When TiSi2 (Fddd) is measured, the work function is 3.95 eV. PBE predicts that C49-TiSi2 (001) (slab thickness = 3.6 Å) has a work function φ of 4.33 eV.

r2SCAN predicts that hexagonal Sn2W (0001) (P6222, #180) (slab thickness = 12.5 Å) has a work function φ of 4.16 eV.